Calculated properties

According to rev-vdW-DF2, PhSH adsorbed on bare θ-TaN(0001), ending in Ta (molecularly adsorbed at 1.12 per nm²) (remark: the surface is metastable, as it has a lower form; at best metastable, as a reacted form is lower in r2SCAN+rVV10) has a d_min(C_ads-Ta_surf) of 2.17 Å.